Computed values

When Pt4NbSe10 [C2/m] is calculated with rev-vdW-DF2, the formation energy per atom is -0.41 eV atom⁻¹.